Calculated properties

* La2Fe2Al2C [C2/m]: GGA-PBEsol elastic Debye temperature 296.1 K
* Li2CuRh3S6 [R-3, no. 148]: PET-OMat-S (machine-learned potential) elastic Debye temperature 301.9 K
* Mg2InPN4 [Pmn21, no. 31]: GGA-PBEsol elastic Debye temperature 611.4 K
* Ta5Pt3 [Cmmm]: GGA-PBEsol elastic Debye temperature 249.5 K
* InAl4N2As3 [R3m, no. 160]: r²SCAN elastic Debye temperature 350.1 K
* ScZrZn2 [Fm-3m, no. 225]: GGA-PBEsol elastic Debye temperature 346.1 K
* CaPdAgGa [R3m]: GGA-PBEsol elastic Debye temperature 236.9 K
* K2Li2ThO4 [C2/m]: HSE elastic Debye temperature 308.6 K
* IrSiGe [Pmn21, no. 31]: HSE12 elastic Debye temperature 402.6 K
* Ag2ThAu2Se4 [C2/m, no. 12]: GGA-PBEsol elastic Debye temperature 128.9 K
* LaPt4Zn [Cmmm, no. 65]: HSE elastic Debye temperature 254.1 K
* Ag2ZnSiSe4 [Pc, no. 7]: r²SCAN elastic Debye temperature 209.0 K
* Lu2SbTe [P4/mmm, no. 123]: GGA-PBEsol elastic Debye temperature 228.0 K
* TiZn5 [Cmmm, no. 65]: GGA-PBEsol elastic Debye temperature 379.7 K
* Be2CdZn2Te5 [I-4m2, no. 119]: HSE elastic Debye temperature 241.7 K
* SrBaTi2N4 [P4mm]: GGA-PBEsol elastic Debye temperature 423.5 K